Formula  Space group  Case  Method  Result
Pb₃ICl₅  -  2D sheet  DFT-PBEsol  average nearest-neighbor distance ⟨dNN⟩ 2.923 Å; thickness between the outermost atoms 3.446 Å; lattice constant a 7.503 Å; mean interatomic distance between iodine and its 3 nearest neighbouring atoms 3.216 Å; mean interatomic distance between chlorine and its 3 nearest neighbouring atoms 2.894 Å
chalcostibite CuSbS₂  No. 62  (100) surface, 9.0 Å slab  DFT (r2SCAN)  average nearest-neighbor distance ⟨dNN⟩ 2.338 Å; film thickness (nucleus to nucleus) 7.867 Å; minimum interatomic distance 2.183 Å
Pb3S2Se  P-3m1  (11-20) surface, 6.3 Å film  DFT-PBEsol  average nearest-neighbor distance ⟨dNN⟩ 2.877 Å; film thickness (nucleus to nucleus) 4.213 Å; minimum interatomic distance 2.851 Å
rhombohedral Sn₂Pb₃S₂Se₃  No. 166  (112̄0) surface, 8.6 Å slab  DFT-PBE  average nearest-neighbor distance ⟨dNN⟩ 2.763 Å; film thickness (nucleus to nucleus) 6.623 Å; minimum interatomic distance 2.648 Å
orthorhombic MgSrO₂  No. 62  (001) surface, 16.3 Å slab  DFT-PBEsol  average nearest-neighbor distance ⟨dNN⟩ 2.112 Å; film thickness (nucleus to nucleus) 15.06 Å; minimum interatomic distance 1.874 Å
orthorhombic HfY₂O₅  No. 63  (001) surface, 5.4 Å slab  DFT-PBE  average nearest-neighbor distance ⟨dNN⟩ 2.074 Å; film thickness (nucleus to nucleus) 3.565 Å; minimum interatomic distance 1.985 Å
tetragonal RuPbO₄  No. 113  (100) surface, 9.5 Å slab  DFT-PBEsol  average nearest-neighbor distance ⟨dNN⟩ 1.917 Å; film thickness (nucleus to nucleus) 9.503 Å; minimum interatomic distance 1.741 Å
CsPbBr3  I4/mcm  (100) surface, 16.6 Å film  DFT-PBE  average nearest-neighbor distance ⟨dNN⟩ 3.089 Å; film thickness (nucleus to nucleus) 15.35 Å; minimum interatomic distance 2.817 Å
orthorhombic AlCuNi  No. 44  (010) surface, 9.8 Å slab  DFT-PBE  average nearest-neighbor distance ⟨dNN⟩ 2.478 Å; film thickness (nucleus to nucleus) 8.269 Å; minimum interatomic distance 2.439 Å
rhombohedral Sn₂SiC  No. 160  (112̄0) surface, 7.7 Å slab  DFT (LDA)  average nearest-neighbor distance ⟨dNN⟩ 2.098 Å; film thickness (nucleus to nucleus) 7.042 Å; minimum interatomic distance 1.757 Å
tetragonal BaClBr  No. 129  (100) surface, 7.4 Å slab  DFT-PBE  average nearest-neighbor distance ⟨dNN⟩ 3.096 Å; film thickness (nucleus to nucleus) 7.119 Å; minimum interatomic distance 2.957 Å
tetragonal CuAl  No. 123  (110) surface, 11.8 Å slab  DFT-PBEsol  average nearest-neighbor distance ⟨dNN⟩ 2.562 Å; film thickness (nucleus to nucleus) 10.11 Å; minimum interatomic distance 2.506 Å
Mo2C  Pbcn  (001) surface, 7.8 Å film  DFT-PBEsol  average nearest-neighbor distance ⟨dNN⟩ 2.060 Å; film thickness (nucleus to nucleus) 6.338 Å; minimum interatomic distance 2.030 Å
InGaAlAs3  Cm  (010) surface, 4.2 Å film  DFT-PBE  average nearest-neighbor distance ⟨dNN⟩ 2.463 Å; film thickness (nucleus to nucleus) 2.631 Å; minimum interatomic distance 2.423 Å
rhombohedral Al₂In₃P₅  No. 160  (112̄0) surface, 6.1 Å slab  DFT-PBEsol  average nearest-neighbor distance ⟨dNN⟩ 2.432 Å; film thickness (nucleus to nucleus) 4.679 Å; minimum interatomic distance 2.318 Å
chalcopyrite CdGeAs₂  No. 122  (110) surface, 8.4 Å slab  DFT (r2SCAN)  average nearest-neighbor distance ⟨dNN⟩ 2.460 Å; film thickness (nucleus to nucleus) 7.329 Å; minimum interatomic distance 2.327 Å
NbSiC₂  -  slab model of the (112̄0) surface, ≈8 Å thick, Nb → W substitution at the outermost Nb sites  DFT-PBEsol  average nearest-neighbor distance ⟨dNN⟩ 1.897 Å; thickness between the outermost atoms 6.564 Å; first-neighbor distance from a substitutional site to the film's host atoms 1.946 Å
tetragonal MoW₂  No. 139  (001) surface, 4.7 Å slab  DFT-PBEsol  average nearest-neighbor distance ⟨dNN⟩ 2.644 Å; film thickness (nucleus to nucleus) 2.860 Å; minimum interatomic distance 2.644 Å
trigonal PtSTe  No. 156  (112̄0) surface, 5.8 Å slab  DFT-PBE  average nearest-neighbor distance ⟨dNN⟩ 2.455 Å; film thickness (nucleus to nucleus) 3.673 Å; minimum interatomic distance 2.328 Å
tetragonal SnCdNa₂Te₄  No. 121  (100) surface, 8.2 Å slab  DFT-PBEsol  average nearest-neighbor distance ⟨dNN⟩ 2.902 Å; film thickness (nucleus to nucleus) 7.290 Å; minimum interatomic distance 2.754 Å
orthorhombic InAuPdPt  No. 25  (110) surface, 9.5 Å slab  DFT-PBE  average nearest-neighbor distance ⟨dNN⟩ 2.796 Å; film thickness (nucleus to nucleus) 7.597 Å; minimum interatomic distance 2.742 Å
CaBi2  Cmcm  (001) surface, 6.8 Å film  DFT-PBEsol  average nearest-neighbor distance ⟨dNN⟩ 3.240 Å; film thickness (nucleus to nucleus) 4.745 Å; minimum interatomic distance 3.096 Å
YSc2N3  Immm  (010) surface, 9.3 Å film  DFT-PBEsol  average nearest-neighbor distance ⟨dNN⟩ 2.218 Å; film thickness (nucleus to nucleus) 7.032 Å; minimum interatomic distance 2.179 Å
In₂Au  -  slab model of the (111) surface, ≈11 Å thick, In → Sn substitution at the outermost In sites  DFT-PBEsol  average nearest-neighbor distance ⟨dNN⟩ 2.832 Å; thickness between the outermost atoms 9.475 Å; first-neighbor distance from a substitutional site to the film's host atoms 2.829 Å